First-principles data

## a shorted capacitor of polar (Pca21) HfO2 (001) between Ti-ended TiN(111) electrodes, 8 cation planes thick, rock-salt TiN strained to fit the film, abrupt single-domain model, polarization counted from cubic fluorite, with 1 O added for each outermost cation at its top interface, polarized toward the top interface, planes counted from the interface that the polarization points away from
r2SCAN+rVV10 results
remark: not checked against measurements
g(EF) for cation layer 1: 0.24 per eV per cation
g(EF) for cation layer 2: 0.011 per eV per cation
g(EF) for cation layer 3: 0.0013 per eV per cation
g(EF) for cation layer 4: 0.00012 per eV per cation
g(EF) for cation layer 5: 8.2e-05 per eV per cation
g(EF) for cation layer 6: 0.00085 per eV per cation

## a shorted capacitor of wurtzite Ga0.67Sc0.33N (0001) between Ir-ended IrAl(001) electrodes, 8 cation planes thick, ordered alloy with zigzag chains of the rarer cation, CsCl-type IrAl strained to fit the film, abrupt single-domain model, planes counted from the interface that the polarization points away from
r2SCAN+rVV10 results
remark: not checked against measurements
g(EF) for cation layer 1: 0.033 per eV per cation
g(EF) for cation layer 2: 0.0031 per eV per cation
g(EF) for cation layer 3: 0.00051 per eV per cation
g(EF) for cation layer 4: 0.00011 per eV per cation
g(EF) for cation layer 5: 0.00028 per eV per cation
g(EF) for cation layer 6: 0.0033 per eV per cation

## MFM capacitor at V = 0 (film: Pca21 Hf₀.₅Zr₀.₅O₂ (001), both electrodes: IrO₂ (100) with O termination), 8 cation planes thick, ordered alloy, rutile IrO2 strained to fit the film, abrupt single-domain model, polarization counted from cubic fluorite, with 1/2 O removed and 1/2 F added for each outermost cation at its top interface, polarized away from the top interface, planes counted from the interface that the polarization points away from
r2SCAN+rVV10 results
remark: not checked against measurements
g(EF) for cation layer 1: 0.031 per eV per cation
g(EF) for cation layer 2: 0.0015 per eV per cation
g(EF) for cation layer 3: 0.00015 per eV per cation
g(EF) for cation layer 4: 1e-05 per eV per cation
g(EF) for cation layer 5: 1.4e-05 per eV per cation
g(EF) for cation layer 6: 0.00017 per eV per cation

## tetragonal P42/nmc ZrO₂ (100) film sandwiched between Ru(0001) electrodes under short-circuit conditions, 8 cation planes thick, clamped to the polar phase's lattice, pseudocubic indices, fourfold axis in the plane along the polar phase's long axis, hcp Ru strained to fit the film, abrupt single-domain model, planes counted from an interface, mean of both sides
r2SCAN+rVV10 results
remark: not checked against measurements; the electrode is strained by up to 5.5%; the film's middle turned polar
g(EF) for cation layer 1: 0.0985 per eV per cation
g(EF) for cation layer 2: 0.0046 per eV per cation
g(EF) for cation layer 3: 0.000405 per eV per cation
g(EF) for cation layer 4: 2.6e-05 per eV per cation

## MFM capacitor at V = 0 (film: Pca21 Hf₀.₅Zr₀.₅O₂ (001), both electrodes: W (110)), 8 cation planes thick, ordered alloy, bcc W strained to fit the film, abrupt single-domain model, polarization counted from cubic fluorite, with Ta in place of the metal of the electrode's first plane at its top interface, polarized away from the top interface, planes counted from the interface that the polarization points away from
r2SCAN+rVV10 results
remark: not checked against measurements
g(EF) for cation layer 1: 0.12 per eV per cation
g(EF) for cation layer 2: 0.0071 per eV per cation
g(EF) for cation layer 3: 0.00041 per eV per cation
g(EF) for cation layer 4: 3.4e-05 per eV per cation
g(EF) for cation layer 5: 4.9e-05 per eV per cation
g(EF) for cation layer 6: 0.00056 per eV per cation

## a shorted capacitor of wurtzite Al0.67Sc0.33N (0001) between Mo(110) electrodes, 8 cation planes thick, ordered alloy with zigzag chains of the rarer cation, bcc Mo strained to fit the film, abrupt single-domain model, with Ta in place of the metal of the electrode's first plane at its top interface, polarized away from the top interface, planes counted from the interface that the polarization points away from
r2SCAN+rVV10 results
remark: not checked against measurements
g(EF) for cation layer 1: 0.063 per eV per cation
g(EF) for cation layer 2: 0.0063 per eV per cation
g(EF) for cation layer 3: 0.00093 per eV per cation
g(EF) for cation layer 4: 0.00014 per eV per cation
g(EF) for cation layer 5: 0.00031 per eV per cation
g(EF) for cation layer 6: 0.0013 per eV per cation

## a shorted capacitor of polar (Pca21) Hf0.5Zr0.5O2 (111) between Rh(111) electrodes, 6 cation planes thick, ordered alloy, fcc Rh strained to fit the film, abrupt single-domain model, polarization counted from cubic fluorite, with 1/2 N added for each outermost cation at its top interface, polarized toward the top interface, planes counted from the interface that the polarization points away from
r2SCAN+rVV10 results
remark: not checked against measurements
g(EF) for cation layer 1: 0.053 per eV per cation
g(EF) for cation layer 2: 0.0030 per eV per cation
g(EF) for cation layer 3: 0.00014 per eV per cation
g(EF) for cation layer 4: 0.00013 per eV per cation
g(EF) for cation layer 5: 0.0025 per eV per cation
g(EF) for cation layer 6: 0.042 per eV per cation

## MFM capacitor at V = 0 (film: Pca21 Hf₀.₅Zr₀.₅O₂ (001), both electrodes: TiN (111) with N termination), 4 cation planes thick, ordered alloy, rock-salt TiN strained to fit the film, abrupt single-domain model, polarization counted from cubic fluorite, polarity named as it started, planes counted from the interface that the polarization points away from
r2SCAN+rVV10 results
remark: not checked against measurements; the film didn't stay uniform, so its phase and any polarization are only the starting ones; an electrode reconstructed
g(EF) for cation layer 1: 0.00016 per eV per cation
g(EF) for cation layer 2: 4.1e-05 per eV per cation
g(EF) for cation layer 3: 0.00029 per eV per cation
g(EF) for cation layer 4: 0.0048 per eV per cation

## a shorted capacitor of tetragonal (P4mm) KNbO3 (001) between Rh-ended RhAl(001) electrodes, 16 cation planes thick, ending in NbO2 below and KO above, CsCl-type RhAl strained to fit the film, abrupt single-domain model, polarized toward the top interface, reached by spontaneous reversal from the opposite polarity, planes counted from the interface that the polarization points away from
r2SCAN+rVV10 results
remark: not checked against measurements; the electrode is strained by up to 5.6%
g(EF) for cation layer 1: 0.25 per eV per cation
g(EF) for cation layer 2: 0.0055 per eV per cation
g(EF) for cation layer 3: 0.020 per eV per cation
g(EF) for cation layer 4: 0.00037 per eV per cation
g(EF) for cation layer 5: 0.0025 per eV per cation
g(EF) for cation layer 6: 4.6e-05 per eV per cation

## wurtzite-type Al₀.₆₇Sc₀.₃₃N(0001) capacitor with Ru-terminated RuAl(001) electrodes at zero bias, 8 cation planes thick, ordered alloy with zigzag chains of the rarer cation, CsCl-type RuAl strained to fit the film, abrupt single-domain model, polarized from bottom to top, with one N moved from the film's outermost layer into the electrode at the top interface, one per 83 Å², neutral cell, planes counted from the interface that the polarization points away from
r2SCAN+rVV10 results
remark: not checked against measurements; the electrode is strained by up to 5.5%
g(EF) for cation layer 1: 0.040 per eV per cation
g(EF) for cation layer 2: 0.0048 per eV per cation
g(EF) for cation layer 3: 0.00051 per eV per cation
g(EF) for cation layer 4: 0.00012 per eV per cation
g(EF) for cation layer 5: 0.00022 per eV per cation
g(EF) for cation layer 6: 0.0012 per eV per cation

## a shorted capacitor of tetragonal (P4mm) PbZr0.5Ti0.5O3 (001) between TiN(001) electrodes, 17 cation planes thick, ending in PbO, ordered alloy, rock-salt TiN strained to fit the film, abrupt single-domain model, planes counted from the interface that the polarization points away from
r2SCAN+rVV10 results
remark: not checked against measurements; the electrode is strained by up to 5.5%
g(EF) for cation layer 1: 0.099 per eV per cation
g(EF) for cation layer 2: 0.13 per eV per cation
g(EF) for cation layer 3: 0.0041 per eV per cation
g(EF) for cation layer 4: 0.0053 per eV per cation
g(EF) for cation layer 5: 0.00023 per eV per cation
g(EF) for cation layer 6: 0.00018 per eV per cation

## a shorted capacitor of wurtzite AlN (0001) between Ti-ended TiN(111) electrodes, 8 cation planes thick, rock-salt TiN strained to fit the film, abrupt single-domain model, with 2/3 N added for each outermost cation at its top interface, polarized away from the top interface, planes counted from the interface that the polarization points away from
r2SCAN+rVV10 results
remark: not checked against measurements; an electrode reconstructed
g(EF) for cation layer 1: 0.00072 per eV per cation
g(EF) for cation layer 2: 0.00011 per eV per cation
g(EF) for cation layer 3: 1.5e-05 per eV per cation
g(EF) for cation layer 4: 4.2e-06 per eV per cation
g(EF) for cation layer 5: 2.8e-05 per eV per cation
g(EF) for cation layer 6: 0.00017 per eV per cation